1. interstitial N in the Rh(111) subsurface, 3 N* per cell, areal density 5.3 nm⁻², weakest-binding one moved to its minimum-energy site in the first 2.15 Å under the surface, other N* staying adsorbed: BEEF-vdW on rescaled rev-vdW-DF2 geometries (remark: the same calculation in rev-vdW-DF2 missed its lab check on pure metals) relative energy vs. surface N 1.30 eV
2. Se vacancy filled by CO in a freestanding 2H-MoSe2 monolayer: r²SCAN+rVV10 (remark: not checked against measurements) formation energy when neutral (from graphite, O2 gas and solid Se) 0.84 eV